At the DFT-r2SCAN level, HfTa/a-HfO2 (remark: a learned potential made the glass; this method failed a lab check: effective work function on HfO₂) shows an effective work function of 3.60 eV. At the r2SCAN+rVV10 with HSE06 band edges level, hexagonal lithium phosphide (0001) deposited on hexagonal SrCuAs(0001) shows a valence offset (film less substrate) of -1.41 eV and a conduction offset (film less substrate) of -0.645 eV. According to r2SCAN+rVV10, a rock-salt cadmium oxide (100)/orthorhombic AlInN2(010) [wurtzite (10-10)] stack has a work of separation of 1.40 J/m², a shortest distance across of 2.23 Å and an interface dipole of -1.09 eV. According to r2SCAN+rVV10, Fm-3m MgO(100) on P-3m1 La2O2Se(0001) has a work of separation of 0.633 J/m², a shortest distance across of 2.19 Å and an interface dipole of 0.0630 eV.